| Formula | Space group | System | Method | Remark | Result | measured |
|---|---|---|---|---|---|---|
| tetragonal (P4mm) KNbO3(001) sandwiched between SrO-terminated SrRuO3(001) electrodes under short-circuit conditions | - | 17 cation planes thick, ending in NbO2, cubic perovskite SrRuO3 strained to fit the film, abrupt single-domain model, at the interface that the polarization points toward | r2SCAN+rVV10 | not checked against measurements | density of atomic contacts across the interface between film-side Nb and electrode-side Sr 25.4 per nm²; shortest distance from a film niobium atom to an electrode strontium atom 3.54 Å; average Nb(film)–Sr(electrode) bond length 3.54 Å; density of atomic contacts across the interface between film-side K and electrode-side Sr 6.3 per nm²; shortest distance from a film potassium atom to an electrode strontium atom 4.18 Å; average K(film)–Sr(electrode) bond length 4.18 Å | - |
| tantalum (Ta) | Im-3m | (320)-oriented surface, non-reconstructed, misoriented from the (110) plane | DFT-PBEsol | not checked against measurements | work function 4.41 eV | Ta (Im-3m): work function 4.19 eV (thermionic emitter) |
| amorphous In-Ga-Zn oxide (In:Ga:Zn = 5:1:6) | - | O atom (bonded to 2 In and 2 Zn; 2.41 Å from the defect) at interstitial H (charge +1; as a hydroxyl; nearest metals Zn at 2.4 Å, Zn at 2.6 Å, In at 2.7 Å, In at 2.9 Å and Zn at 3.0 Å) | HSE06 on r2SCAN geometries | such values missed their lab check; a learned potential made the glass | ¹⁷O C_Q -4.21 MHz | - |
| gas-phase dissociative ionization e⁻ + iPrCpH → C8H11 (SMILES C[C](C)C1=CC=CC1) + H⁺ + 2 e⁻ | - | parent molecule: 1-isopropylcyclopentadiene | ωB97M-V//ωB97X-D3(BJ) | - | thermodynamic threshold energy at 0 K 16.70 eV | - |
| amorphous In-Ga-Zn oxide (In:Ga:Zn = 2:1:2) | - | O atom (bonded to 1 In, 1 Ga and 1 Zn; 2.77 Å from the defect) at an O vacancy holding one H (charge +1; as H on metal; the missing O was bonded to 2 In, 1 Ga and 1 Zn; nearest metals Zn at 1.9 Å, In at 2.2 Å, Ga at 2.4 Å, In at 2.6 Å and Zn at 3.1 Å) | DFT-r2SCAN | such values missed their lab check; a learned potential made the glass | ¹⁷O C_Q 5.06 MHz; EFG asymmetry parameter η 0.22 | - |
| hydrogenated a-SiCN containing 39 atom % H (Si36N22C28H54 supercell) | - | reaction Si-N + CH3OH → Si-OCH3 + H-N of one molecule with one Si-N bond, for a single 1.75 Å bond selected for its low transition-state energy, attacked Si coordinated by 1 H and 3 N, leaving N by 3 Si at 113° and 122° to that bond | transition-state theory on r2SCAN+rVV10 | not checked against measurements; the glass is a bond-switching model; the highest of 2 saddles; no tunnelling or back reaction | log₁₀(k0/s⁻¹) at 900 °C, with the zero-point term absorbed into the prefactor k0 11.4 | - |
| amorphous SiO2 with 4.1 OH per nm², carrying the product of O-H* + WF6 → O-WF5* + HF | - | reaction WF5* + H2 → WHF4* + HF, 1.45 nm² cell, gas at 10 Pa | transition-state theory on HSE06-D3(BJ)//r2SCAN+rVV10 | not checked against measurements; one patch of a glass that a learned potential made; the reference surface relaxed to a lower form; the slab has a lower form | Arrhenius parameter Ea for the rate constant from the adsorbed state at 250 °C 1.66 eV; log10 of the surface reaction rate constant relative to the adsorbed state, k in s⁻¹, T = 250 °C -6.3; log10 of the backward rate constant (s⁻¹) at 250 °C 8.5; log10 of the reactive uptake coefficient at 250 °C -19.0 | - |
| dissociative electron capture by gaseous CF3CH2CF3 to give CF3CH2CF2 + F⁻ | - | parent molecule: 1,1,1,3,3,3-hexafluoropropane | CCSD(T)//ωB97X-D3(BJ) | not checked against measurements | thermodynamic threshold energy at 0 K 2.03 eV | - |
| amorphous Al2O3 with 7.2 OH/nm² | - | inhibitor layer of hexamethyldisilazane (bound by SiMe3(NHSiMe3) + H* → SiC3H9* + SiC3H11N), supercell area of 1.11 nm² | optB88-vdW//r2SCAN+rVV10 | r2SCAN+rVV10 missed its lab check on layers' densities and losses; one patch of a glass that a learned potential made; the slab has a lower form; this layer may not form | number of molecules per unit area at saturation (until sites run out or further molecules gain over 0.5 eV less than the first) 2.7 molecules per nm² | - |
| monoclinic zirconia | - | N replacing O next to an O vacancy (N_{O}–V_{O}), charge 0, spin 1/2, on the O site with 4 Zr at a mean 2.21 Å and the O site with 3 Zr at a mean 2.09 Å, about C1 symmetry, nucleus: Zr with 5 O at 2.09 to 2.18 Å and 1 N at 2.12 Å, 4.14 Å from the atom with the most spin | r2SCAN on HSE06 geometries | hardly checked against measurements for such a metal; the orbital term is left out, and may be large; the isotropic part lacks core polarization; in a test radical the isotropic part was over 25% off the all-electron value | Zr-91 spin-dipolar hyperfine constant A_dip (A∥ = A_iso + 2A_dip) -6.86 MHz | - |
| the reaction cyclo[CCH2CH2CHCH(O)CH2CH2CH]* + O* → cyclo[CCCH2CH2CH(O)CHCH2CH2]* + OH* on Ir(211) | - | - | rev-vdW-DF2 | - | dTS(C-H), breaking bond 1.42 Å; forming H-O bond distance at the TS 1.27 Å; ν‡ (magnitude of the imaginary frequency, fixed slab) 1547 cm^-1; Bader charge on the adsorbate in the transition state (net) -1.15 e; zero-point vibrational energy correction to the forward reaction barrier -0.18 eV | - |
| amorphous 2:1:1 indium-gallium-zinc oxide | - | In atom (bonded to 5 O; 3.68 Å from the defect) at interstitial H (charge -1; as a hydroxyl; nearest metals Ga at 2.4 Å, Zn at 2.5 Å, In at 2.6 Å, Zn at 2.7 Å and Ga at 3.1 Å) | LAK on r2SCAN geometries | such values missed their lab check, which had only other elements; a learned potential made the glass; metals trap two of the electrons, and in HSE06 such forms are almost never as stable as charge +1; includes a lasting rearrangement of the glass | ¹¹⁵In quadrupolar coupling constant C_Q -209 MHz | - |
| ruthenium (Ru) | P63/mmc | gold as a solute on the (0001) face, one Au atom for each 8.1 Å of step, square-microfaceted close-packed A step, on a non-reconstructed (01-19) vicinal face whose terraces average 10.5 Å across and are bounded alternately by A and B steps, measured from Au embedded mid-terrace in place of an outermost-layer Ru atom | DFT-PBEsol | not checked against measurements | site energy for substitution of a step-edge Ru atom -0.32 eV; site energy E_site of an impurity substituting for an outermost-layer Ru atom at the bottom of the step 0.47 eV; site energy E_site as an adatom attached to the step edge (bulk reference for the extra host Ru atom) -0.20 eV; relative energy of the adatom-on-terrace configuration (additional Ru atom taken at the bulk energy per atom) 0.64 eV | - |
| gaseous HfCpMe2 | - | name: (cyclopentadienyl)dimethylhafnium | ωB97X-D3(BJ) | - | net Hirshfeld charge on the Hf atom 0.55 e; Hirshfeld charge on the Cp ligand -0.07 e; Hirshfeld group charge of each methyl ligand -0.24 e; Hirshfeld Nα − Nβ for the Hf atom 0.82; Hirshfeld spin population on the Cp ligand 0.14; Hirshfeld ρs per Me ligand 0.02 | - |
| CaLiGe2 | Pnma | relaxed using the r2SCAN functional, b the shortest axis and c the longest | r2SCAN + Boltzmann transport with a constant mean free path | this method missed its lab check; so anisotropic that a polycrystal's value can lie far from the mean | apparent carrier concentration from the magnitude of the mean Hall coefficient at 295 K 0.845 ×10²² cm⁻³; μH/λ at 295 K (mean free path λ in nm) 2.54 cm²/Vs | - |
| diplatinum silicide (Pt2Si) | I4/mmm | (001)-oriented surface, outer planes as cut: Pt2/Si/Pt2/Si at depths of 0.0/1.5/3.0/4.5 Å, axes: 4.0 × 4.0 × 6.0 Å | r2SCAN+rVV10//rev-vdW-DF2 | not checked against measurements | specific surface energy (at mid-range chemical potentials) 2.30 J m⁻² | - |
| glassy Ga2O3 | - | H atom (neighbours Ga at 1.57 Å (which has 3 O), Ga at 1.85 Å (4 O); nearest O at 2.31 and 2.39 Å) at interstitial H (charge -1; as H on metal; nearest metals Ga at 1.6 Å, Ga at 1.9 Å, Ga at 2.8 Å, Ga at 2.9 Å and Ga at 2.9 Å) | LAK on r2SCAN geometries | such values missed their lab check, which had only other elements; a learned potential made the glass; usually not the lowest form at this charge | nuclear quadrupole coupling constant C_Q of ²H 0.090 MHz; EFG asymmetry parameter η 0.13 | - |
| binding of HF to [WO4]²⁻ in water to give [WO3F(OH)]²⁻ | - | - | LC-ωPBE-D3(BJ)/SMD//B3LYP-D4 with no outer waters | not checked against measurements, and ωB97M-V/SMD's mean absolute error on binding constants is 8.1 log units | log Keq at 25 °C 4.6 | - |
| bare Mo(110) | - | reaction MoOCl4 → MoOCl3* + Cl* at a full inhibitor layer of (dimethylamino)trimethylsilane (bound by SiMe3(NMe2) → SiC5H14N* + ½ H2; 2.0 per nm²), 1.54 nm² cell | r2SCAN+rVV10 | not checked against measurements; the inhibitors move aside, over an unknown barrier | ΔE_rxn (separated reactants → adsorbed products) -6.08 eV | - |
| c-silicon | - | Ti interstitial defect (Ti_{i}), M_tot = 3 μ_B at q = +1, M_tot = 2 μ_B at q = 0 | DFT-HSE06 | this level is far from its measurements | charge-state transition level (+/0) referenced to the VBM 1.06 eV; charge-state transition level (+/0) under the CBM 0.08 eV | Si (Fd-3m): defect level above the valence band 0.89 eV (for Ti, donor (0/+), interstitial), defect level below the conduction band 0.26 eV (for Ti, donor, 0/+, interstitial) |
| bare Cu2O(111) | - | ordered monolayer of the alcohol C18H38O (R-OH → RO* + H*, R = octadecyl, H* on a surface anion), 4.84 molecules per nm², 3 per cell | r2SCAN+rVV10 on rev-vdW-DF2 geometries | not checked against measurements; a non-stoichiometric surface may be more stable; not every molecule is bonded to the surface; protons moved, so the layer isn't quite the equation's product; includes a rearrangement of the surface | SAM formation energy per molecule vs the unfunctionalized surface and gas-phase precursor (negative if exothermic) -2.56 eV | - |
| N(CH3)3/Co(0001) | - | A = 0.85 nm² | rev-vdW-DF2 | - | Φ(θ = 1.2 nm⁻²) 3.95 eV; mean atoms-in-molecules (Bader) net charge per adsorbate at 1.2 per square nanometre 0.04 e; Φ(θ = 2.4 nm⁻²) 3.30 eV; mean atoms-in-molecules (Bader) net charge per adsorbate at 2.4 per square nanometre 0.00 e | - |
| gas-phase reaction Hf(NEtMe)(OMe)3 → Hf(OMe)3 + NEtMe | - | - | ωB97M-V//PBE0-D3(BJ) | not checked against measurements | BDE at 298 K 375.4 kJ mol⁻¹; reaction Gibbs free energy at 298 K and 1 bar 312 kJ mol⁻¹; reaction Gibbs free energy at 500 K and 1 bar 266 kJ mol⁻¹; reaction Gibbs free energy at 700 K and 1 bar 221 kJ mol⁻¹ | - |
| polar orthorhombic (Pca21) ZrO2 with Y on 6.25% of the cation sites and compensating vacancies on 1.56% of the O sites | - | stress-free, one quasi-random Zr30Y2O63 cell, uniform polarization reversal with the polar and spacer layers swapping roles | DFT-r2SCAN | the same calculation in r2SCAN+rVV10 missed its lab check; real films switch at far lower fields | intrinsic coercive field for forward switching, from the steepest slope of the energy path 7.6 MV/cm; ideal coercive field from the steepest point of the switching energy profile, backward 5.6 MV/cm | - |
| single gas-phase pair of neutral Fe and As atoms | - | lowest state found, head-on (180° c.m. scattering), c.m. energies | scalar-relativistic ωB97M-V | not checked against measurements | r_min at 1000 eV 0.550 Å; r_min at 3000 eV 0.3867 Å | - |
| sublimation Ga2(C6H12NO)2(Me)4(s) → Ga2(C6H12NO)2(Me)4(g) (C6H12NO has SMILES CC([O-])=NC(C)(C)C) | - | molecular crystal, space group P-1, hypothetical packing copied from the Al analogue | rev-vdW-DF2 | this method missed its lab check on differences between like compounds; a free molecule has an imaginary mode | zero-point energy change on sublimation -5.3 kJ mol⁻¹ | - |
| V_OH defect (one H inside an O vacancy) in a-In-Ga-Zn-O with In:Ga:Zn = 1:1:2 | - | over 24 sampled electron-trap-capable sites, EC − EF = 0 eV | DFT-HSE06 | a learned potential made the glass; not checked against measurements | percentage of sites favoring the +1 charge state energetically 100 % | - |
| Si dangling-bond trap with three C back-bonds near the nitridated SiO2/4H-SiC interface on the polar faces | - | 0.7 Å into the 4H-SiC from interface 1, the Si face, (0001), of 4H-SiC against nitrided SiO2, total charge 0, reaction: Si• + H2 → Si-H + H | LC-ωPBE | one path at one site in one model; the end is hardly a minimum; the same calculation in HSE06 missed its lab check | reverse reaction barrier 0.07 eV; reaction energy ΔEr (EFS − EIS) 0.50 eV | - |
| two-dimensional NbOCl2 monolayer with the NbOI2-type lattice | - | relaxed from a polar initial structure | HSE06 on r2SCAN+rVV10 geometries | not checked against measurements | calculated band-gap energy 1.87 eV | - |
| C6H6 adlayer on the Si-terminated C49-TiSi2(021) surface (a < c < b) | - | A = 1.9 nm² | RPBE//rev-vdW-DF2 | not checked against measurements | coverage-averaged adsorption energy at 0.5/nm², per adsorbate, negative when stable 0.18 eV; coverage-averaged adsorption energy at 1.1/nm², per adsorbate, negative when stable 0.18 eV; coverage-averaged adsorption energy at 1.6/nm², per adsorbate, negative when stable 0.20 eV; coverage-averaged adsorption energy at 2.1/nm², per adsorbate, negative when stable 0.20 eV | - |
| the gas-phase ligand exchange Ir(MeCp)(cod) + AlH3 → IrH(cod) + AlH2(MeCp) | - | cod: 1,5-cyclooctadiene | ωB97M-V//ωB97X-D3(BJ) | not checked against measurements | enthalpy of reaction at 298 K 151.8 kJ mol⁻¹; reaction Gibbs energy ΔrG at 100 °C and 1 bar 129.8 kJ mol⁻¹; reaction Gibbs energy ΔrG at 200 °C and 1 bar 123.8 kJ mol⁻¹; reaction Gibbs energy ΔrG at 300 °C and 1 bar 117.8 kJ mol⁻¹; reaction Gibbs energy ΔrG at 400 °C and 1 bar 111.7 kJ mol⁻¹ | - |
| pristine RuAl (110) facet | - | surface Ru atom (bonded to 6 Al and 4 Ru, and to O and N of the adsorbate; 0.1 Å above the adsorbate-free surface's top heavy atom) beside intact adsorbed Co(CO)3(NO), surface coverage 1.00 nm⁻² | PBEsol ΔSCF on r2SCAN+rVV10 geometries | its lab check passed, but had no case like this; its calibration, in a metal, may not carry over; at best metastable, as a reacted form is lower | EB(Ru 3d5/2) (EF = 0, calibrated to one experimental line) 279.12 eV | - |